Computed values

| Crystal | Case | Functional | Remark | Shortest Cl-Ti distance from the solute [Å] | Shortest Cl-C distance from the solute [Å] | Shortest Cl-Si distance from the solute [Å] | Bader charge of the Cl solute [e] | Voronoi volume of the Cl solute [Å³] |
|---|---|---|---|---|---|---|---|---|
| Cl substituting for Ti at the coincidence interface of C54 TiSi2(001) with two sheets of graphene | most stable site, one solute atom per 0.59 nm², matched at 1:4 surface cells, rotated by 0.1°, graphene strained by -2.8% and -3.4%, with a the shortest axis and c the longest | r2SCAN+rVV10 | an idealized interface, with no sites tried inside the graphene | 2.47 | 2.81 | 3.10 | -0.74 | 21.5 |